First-principles data

With PW91, we obtain for ZnAl2 [P-3m1, #164] an average DOS within approximately ±0.2 eV of the Fermi level of 0.337 states/eV per atom and a mean Fermi speed of 13.20 10⁵ m/s.

Calculations on a (010) slab of CoNiSi2 [Pmc2_1, #26] (thickness t = 5.8 Å) with LDA yield an average DOS within approximately ±0.2 eV of the Fermi level of 0.739 states/eV per atom.

With LDA, we obtain for the (0001) surface of Ag2In3 [P-3m1] (11.7 Å film) (remark: doubtful) an average DOS within approximately ±0.2 eV of the Fermi level of 0.488 states/eV per atom.

Calculations on a (010) film of WGeSi (about 8 Å thick ({001} on the underlying tetragonal axes), with Pd for the outermost Ge) with GGA-PBE yield an average DOS within approximately ±0.2 eV of the Fermi level of 0.592 states/eV per atom.

Calculations on the (11-20) surface of Ba2N [R-3m] (9.8 Å film) with GGA-PBEsol yield an average DOS within approximately ±0.2 eV of the Fermi level of 0.449 states/eV per atom.

Calculations on a 2D slab of 1T-CoTe2 (number of layers: 2) with r²SCAN yield an average DOS within approximately ±0.2 eV of the Fermi level of 0.494 states/eV per atom.

Calculations on SrAuSi3 [I4mm, #107] with BLYP yield an average DOS within approximately ±0.2 eV of the Fermi level of 0.244 states/eV per atom.

Calculations on a (101) slab of ThCr2Si2-type SrCo2P2 [I4/mmm, #139] (thickness t = 10.6 Å) with GGA-PBEsol yield an average DOS within approximately ±0.2 eV of the Fermi level of 0.643 states/eV per atom and a largest on-site spin moment of 0.000 Bohr magnetons.

With GGA-PBEsol, we obtain for a (110) slab of CoNiCu [I4mm, #107] (thickness t = 5.3 Å) an average DOS within approximately ±0.2 eV of the Fermi level of 1.291 states/eV per atom, a spin polarization ratio near the Fermi energy of -74.50 % and a largest on-site spin moment of 1.901 Bohr magnetons.

With r²SCAN, we obtain for a (010) slab of HfZrTiN3 [Imm2, #44] (thickness t = 8.9 Å) an average DOS within approximately ±0.2 eV of the Fermi level of 0.434 states/eV per atom.

With LDA, we obtain for a (11-20) slab of ordered Hf0.5Ti0.5N [P-6m2, #187] (thickness t = 4.5 Å) an average DOS within approximately ±0.2 eV of the Fermi level of 0.667 states/eV per atom.

Calculations on a (11-20) slab of ZrNbN2 [P-6m2, #187] (thickness t = 9.2 Å) with GGA-PBE yield an average DOS within approximately ±0.2 eV of the Fermi level of 0.561 states/eV per atom.

With GGA-PBE, we obtain for the (001) surface of Ag2Al3 [C2/m] (10.0 Å film) an average DOS within approximately ±0.2 eV of the Fermi level of 0.405 states/eV per atom.

Calculations on a (100) slab of PdNiGe2 [Pmn2_1, #31] (thickness t = 7.0 Å) with RPBE yield an average DOS within approximately ±0.2 eV of the Fermi level of 0.464 states/eV per atom.

With RPBE, we obtain for a (10-11) film of Sb (about 11 Å thick) (remark: doubtful: a label or description may not fit the structure that was computed) an average DOS within approximately ±0.2 eV of the Fermi level of 0.132 states/eV per atom.

With r²SCAN, we obtain for a (11-20) slab of Li5In4 [P-3m1, #164] (thickness t = 7.1 Å) an average DOS within approximately ±0.2 eV of the Fermi level of 0.352 states/eV per atom.

Calculations on VOBr [Pmmn, #59] with LDA yield an average DOS within approximately ±0.2 eV of the Fermi level of 0.856 states/eV per atom, a spin polarization ratio near the Fermi energy of 100 % and a largest on-site spin moment of 1.921 Bohr magnetons.

Calculations on a (110) slab of V2MnFe [P4/mmm, #123] (thickness t = 8.0 Å) with LDA (remark: doubtful) yield an average DOS within approximately ±0.2 eV of the Fermi level of 0.863 states/eV per atom.

With GGA-PBE, we obtain for the (11-20) surface of RhCo [P-6m2] (5.3 Å film) an average DOS within approximately ±0.2 eV of the Fermi level of 1.270 states/eV per atom, a spin polarization ratio near the Fermi energy of -60.55 % and a largest on-site spin moment of 2.146 Bohr magnetons.

With GGA-PBE, we obtain for a (110) slab of CsCl-type CoFe (thickness t = 4.0 Å) an average DOS within approximately ±0.2 eV of the Fermi level of 0.762 states/eV per atom, a spin polarization ratio near the Fermi energy of -55.60 % and a largest on-site spin moment of 2.785 Bohr magnetons.

With GGA-PBE, we obtain for a (11-20) slab of Co2PBr [P-6m2, #187] (thickness t = 9.8 Å) an average DOS within approximately ±0.2 eV of the Fermi level of 0.917 states/eV per atom.

Calculations on a (001) slab of ThB12 [Fm-3m, #225] (thickness t = 7.6 Å) with GGA-PBEsol (remark: doubtful: the average over energy may be far from the value at the Fermi level itself, and can even change the other way) yield an average DOS within approximately ±0.2 eV of the Fermi level of 0.399 states/eV per atom.

With r²SCAN, we obtain for a (001) slab of Ti2CrN3 [Immm, #71] (thickness t = 4.4 Å) an average DOS within approximately ±0.2 eV of the Fermi level of 0.386 states/eV per atom, a spin polarization ratio near the Fermi energy of -3.50 % and a largest on-site spin moment of 2.484 Bohr magnetons.

Calculations on a (11-20) slab of WSiC2 [R3m, #160] (thickness t = 9.3 Å) with r²SCAN yield an average DOS within approximately ±0.2 eV of the Fermi level of 0.362 states/eV per atom.

Calculations on a (101) slab of BaNi2P2 [I4/mmm, #139] (thickness t = 7.5 Å) with WC yield an average DOS within approximately ±0.2 eV of the Fermi level of 0.767 states/eV per atom.

With r²SCAN, we obtain for the (001) surface of rock-salt TiC [Fm-3m] (17.2 Å film) an average DOS within approximately ±0.2 eV of the Fermi level of 0.125 states/eV per atom.

Calculations on a (100) thin film of TaW (thickness ~11 Å, Ru replacing the outermost W atoms) with r²SCAN yield an average DOS within approximately ±0.2 eV of the Fermi level of 0.815 states/eV per atom.

With LDA, we obtain for a (111) slab of L12 PdPt3 (thickness t = 11.4 Å) (remark: doubtful) an average DOS within approximately ±0.2 eV of the Fermi level of 1.923 states/eV per atom.

Calculations on Fe4Co [R-3m] with GGA-PBE (remark: doubtful) yield an average DOS within approximately ±0.2 eV of the Fermi level of 0.537 states/eV per atom and a spin polarization ratio near the Fermi energy of -5.96 %.

With LDA, we obtain for a (10-10) slab of NiAs-type NiBi (thickness t = 3.6 Å) an average DOS within approximately ±0.2 eV of the Fermi level of 1.380 states/eV per atom.

Calculations on a (010) slab of TiPtSiGe [Pmc2_1, #26] (thickness t = 6.5 Å) with r²SCAN yield an average DOS within approximately ±0.2 eV of the Fermi level of 0.518 states/eV per atom.

Calculations on a (10-10) slab of Sc2Pb [P6_3/mmc, #194] (thickness t = 17.8 Å) with GGA-PBE yield an average DOS within approximately ±0.2 eV of the Fermi level of 1.639 states/eV per atom.